Calculated properties

GGA-PBEsol gives orthorhombic HfTa$_{5}$Mo$_{6}$ (#71) a V/N of 16.5 Å³/atom.
r²SCAN gives a neutral interstitial H atom (H$_\text{i}$) in orthorhombic Fe$_{2}$Pd$_{7}$ (#69) (simulation box of 27 atoms) a near-Fermi-level density of states (DOS, window half-width ≈ 0.4 eV) of 0.615 states/eV per atom, a DOS spin polarization near E$_{F}$ of -52.89 %, a total spin magnetic moment of the cell of 27.09 μB and a maximum local spin moment of 3.568 μB.